According to DFT (LDA), tetragonal K3Fe2Cl7 [I4/mmm, tetragonal] (remark: doubtful: it includes the strain energy of another functional's geometry) has a formation energy of -1.41 eV per atom.
According to DFT (r2SCAN), LaBiAl2O6 [R32] has a formation energy of -2.99 eV per atom.
At the DFT (PBEsol) level, Mg2TiGeO6 [R3] (remark: doubtful: it includes the strain energy of another functional's geometry) shows a formation energy of -2.64 eV per atom.
At the DFT (PBEsol) level, orthorhombic ZrNb3O8 [Pmm2, orthorhombic] shows a formation energy of -2.71 eV per atom.
According to MACE-MPA-0 (machine-learned potential), rhombohedral RuNiCo2 [R3m, rhombohedral] has a formation energy of 0.14 eV per atom.
According to PBE+D3, cubic Zn4SnSiO8 [F-43m, cubic] has a formation energy of -1.65 eV per atom.
At the DFT (PBEsol) level, monoclinic Hf6CN5 [C2/m, monoclinic] shows a formation energy of -1.86 eV per atom.
At the DFT (LDA) level, trigonal InGaSb2 [P3m1, trigonal] shows a formation energy of -0.08 eV per atom.
At the DFT (PBE) level, rhombohedral MgCdZn3S5 [R3m, rhombohedral] shows a formation energy of -0.90 eV per atom.
At the MACE-MPA-0 (machine-learned potential) level, monoclinic HfZrO4 [P21/c, monoclinic] shows a formation energy of -3.60 eV per atom.
According to DFT (PBEsol), A15 Ta3Si [Pm-3n] has a formation energy of -0.30 eV per atom. As measured, Ta3Si (P42/n) has a formation enthalpy of -154 kJ/mol (298 K).
According to DFT (LDA), ZnSnN2 [R-3m] has a formation energy of 0.00 eV per atom.
According to SevenNet-l3i5 (machine-learned potential), NbO2 [I41/amd] has a formation energy of -2.40 eV per atom. In experiments on NbO2 (deformed rutile, I41/a), the formation enthalpy is -188.9 kcal/mol, or -2.731 eV/atom (298.15 K, third-law analysis of data at 1177-1361 K, equilibrium with Cr).
At the DFT (PBE) level, cubic AuAg [Fd-3m, cubic] shows a formation energy of -0.04 eV per atom. In experiments on Ag0.5Au0.5 (alloy, Fm-3m), the formation enthalpy is -0.95 kcal/mol (solid solution).
According to DFT (PBEsol), orthorhombic MoRe3 [Pmm2, orthorhombic] has a formation energy of 0.13 eV per atom.
According to MACE-MPA-0 (machine-learned potential), sulvanite-type Cu3NbS4 [P-43m, cubic] has a formation energy of -0.61 eV per atom.